PbSO4, sheet, on the lattice of SnSO4 | revPBE | conduction band minimum below the vacuum level: 3.43 eV
W2S3Se, sheet, +1% uniaxial strain in its plane, at right angles to a shortest lattice vector, other dimensions held | PBEsol (remark: doubtful) | conduction band minimum below the vacuum level: 3.61 eV
WMoS4, sheet | HSE06 (remark: doubtful: the step to a band edge, which was taken from another method's bands, may not hold here) | conduction band minimum below the vacuum level: 5.84 eV
SnGeSe2, sheet, +1.5% biaxial strain in its plane | HSE06 | conduction band minimum below the vacuum level: 3.78 eV